Calculated properties

## tetragonal TaMo7 (space group P4/mmm, No. 123)
SCAN results
N(E) within ~0.2 eV of E_F: 0.477 states/eV per atom

## MgPtCuGa (space group F-43m)
HSE06 results
N(E) within ~0.2 eV of E_F: 0.247 states/eV per atom
⟨v_F⟩: 12.85 10⁵ m/s
G_Hill: 35.19 GPa
Young's modulus (Voigt–Reuss–Hill average): 96.62 GPa
C11: 141.3 GPa
C12: 119.6 GPa